Computed values

At the CCSD(T)//ωB97X-D3(BJ) (ωB97X-V for some structures) level, the bimolecular gas-phase exchange RuCl4 + Si2H6 → RuHCl3 + SiH3SiH2Cl (remark: not checked against measurements; a ground state's spin is unsure; a lower saddle may exist; its basis overbinds saddles with such heavy atoms, so the barrier is probably too low) shows an activation enthalpy at 298 K (from separated reactants, singlet path) of 48.9 kJ/mol. According to r²SCAN, the vacancy-Sc pair (v_C–Sc_Si) in 4H-SiC (4H structure, charge state +1, at the carbon site coordinated by 4 Si at 1.88 to 1.90 Å and the silicon site coordinated by 4 C at 1.88 to 1.89 Å) (remark: such values missed their lab check) has an initial-state C 1s binding-energy shift from the perfect crystal (mean over 3 atoms 2.6 Å from the defect's centre) of -0.46 eV, an initial-state C 1s binding-energy shift from the perfect crystal (one atom 2.8 Å from the defect's centre) of 1.04 eV, an initial-state C 1s binding-energy shift from the perfect crystal (one atom 3.1 Å from the defect's centre) of 0.82 eV, an initial-state C 1s binding-energy shift from the perfect crystal (mean over 2 atoms 3.2 Å from the defect's centre, the lower in value of 2 sorts there) of 0.75 eV, an initial-state C 1s binding-energy shift from the perfect crystal (one atom 3.2 Å from the defect's centre, the higher in value of 2 sorts there) of 0.83 eV and an initial-state C 1s binding-energy shift from the perfect crystal (mean over 2 atoms 3.8 Å from the defect's centre) of 0.68 eV. According to PBEsol ΔSCF on r²SCAN+rVV10 geometries, a surface C atom (bonded to 3 C, and to S of the adsorbate; 0.1 Å above the adsorbate-free surface's top heavy atom) beside reacted EtSH (split into C2H5S (on C) and H (on C)) on diamond(100)-2×1, clean, symmetric-dimer model (surface concentration Γ = 0.99 nm⁻²) (remark: its lab check passed, but had no case like this; other products may be lower) has a core-level C 1s binding energy (from the vacuum level of the adsorbate-free surface, calibrated to one measured line) of 291.16 eV and a core-level C 1s binding-energy shift (relative to the substrate's own line) of 0.10 eV. At the r²SCAN level, P_W in a-W50Si20N30 (site-averaged) (remark: a learned potential made the glass) shows a Bader charge of P of 0.56 e, a Bader volume of P of 12.2 Å³, a magnetic moment of P of 0 μB and a distance from P to its nearest atom of 1.74 Å. According to r²SCAN, Si on As's site next to interstitial H in cubic BAs (F-43m) (in its lowest form at each charge) (remark: the pair may not be bound; not checked against measurements) has a relaxation volume (charge -2, Fermi level at the valence band top) of 4.8 Å³, a relaxation volume (charge -2, Fermi level at the conduction band bottom) of 7.0 Å³, a slope of the formation energy with tensile biaxial strain in the (001) plane (charge -2, Fermi level at the valence band top, minimum over orientations) of -66 meV/%, a slope of the formation energy with tensile biaxial strain in the (001) plane (charge -2, Fermi level at the valence band top, maximum over orientations) of -64 meV/%, a slope of the formation energy with tensile strain under uniaxial stress along [110] (charge -2, Fermi level at the valence band top, minimum over orientations) of -55 meV/% and a slope of the formation energy with tensile strain under uniaxial stress along [110] (charge -2, Fermi level at the valence band top, maximum over orientations) of -8 meV/%. At the PBEsol ΔSCF on r²SCAN+rVV10 geometries level, a surface Ru atom (bonded to 9 Ru, and to N of the adsorbate; 1.2 Å below the adsorbate-free surface's top heavy atom) beside intact adsorbed NH on Ru(0001), with a quarter layer of O in hcp hollows (2×2) (coverage 0.99 per nm²) shows a core-level Ru 3d5/2 binding energy (from the Fermi level, calibrated to one measured line) of 279.76 eV and a core-level Ru 3d5/2 binding-energy shift (relative to the substrate's own line) of -0.24 eV. According to r²SCAN on HSE06 geometries, the Si-Cd pair (Si_Ga–Cd_Ga) in GaN (charge +1, spin 1/2, about C1 symmetry, nucleus: N with 3 Ga at 1.95 Å and 1 Cd at 2.27 Å, with the most spin) (remark: in a test radical the isotropic part was over 25% off the all-electron value) has an isotropic ¹⁴N hyperfine coupling a of 26.6 MHz and an axial ¹⁴N hyperfine coupling b (A∥ = a + 2b) of 19.4 MHz. At the r²SCAN level, an O atom (bonded to 1 In and 3 Zn; 3.04 Å from the defect) at an O vacancy holding one H (charge -1; as H on metal; the missing O was bonded to 1 In and 3 Zn; nearest metals Zn at 2.2 Å, Zn at 2.2 Å, Zn at 2.2 Å, In at 2.3 Å and Zn at 2.7 Å) in non-crystalline In-Zn oxide of metal composition In:Zn = 1:1 (remark: such values missed their lab check; a learned potential made the glass; it may ionize in a larger cell; metals trap two of the electrons, and in HSE06 such forms are almost never as stable as charge +1) shows a quadrupole coupling C_Q of ¹⁷O of -1.91 MHz and a field-gradient asymmetry η of 0.76.